DFT results

Crystal & Symmetry & Theory & Remark & Mean electron mass [electron masses] \\
\hline
rhombohedral F6MoNi & R-3 & MGGAC & doubtful & 8.00 \\
monoclinic LaNaSr2Te4 & P2/m & MS0 & - & 0.45 \\
triclinic In2MgS3Se & P1 & PBEsol & - & 0.20 \\
monoclinic Ag3Br3INa & Cm & r2SCAN & - & 0.29 \\
KRb2YI6 & R-3 & PBEsol+D3(BJ)-ATM & doubtful: it relaxed to a cell whose proportions differ from the given one's by over 8% & 1.38 \\
Ga5Sb3Se3 & Pmm2 & r2SCAN & doubtful & 0.19 \\
cubic Na8O3Se & Pm-3m & PBEsol & - & 0.28 \\
tetragonal CaMgSe2 & P4/mmm & PBEsol & - & 0.28 \\